Computed values

## amorphous SiO2 with 4.1 OH per nm², carrying the product of Ru(chd)(CO)3 → Ru(chd)(CO)2* + CO, reaction Ru(chd)(CO)2* + H2 → Ru(chd)(CO)2(H2) (which leaves the surface), 1.45 nm² cell
HSE06-D3(BJ)//r2SCAN+rVV10 results
remark: not checked against measurements; a higher saddle may lie on the way; one patch of a glass that a learned potential made; the precursor's own reaction is doubtful; the slab has a lower form
activation energy from the adsorbed state: 0.21 eV
energy of the transition state with respect to the separated reactants: 0.18 eV
maximum barrier from a local minimum on the reaction path: 0.25 eV

## NH2/NH-terminated amorphous Si3N4 (4.3 NH2/nm², 4.3 NH/nm²), reaction [C2H3O2]* + Hf(NEtMe)4 → NEtMe* + [C2H3O2]Hf(NEtMe)3 (Hf(NEtMe)4 = tetrakis(ethylmethylamido)hafnium) at a full inhibitor layer of acetic acid (bound by AcOH + NH2* → C2H3O2* + NH3; 4.3 per nm²), 1.16 nm² cell
rev-vdW-DF2//r2SCAN+rVV10 results
remark: not checked against measurements; crowded by its periodic images; from a constrained structure, not a true saddle; its edge-sharing tetrahedra may be unusually reactive; one patch of a glass that a learned potential made; the slab has a lower form
activation energy from the adsorbed state: 2.76 eV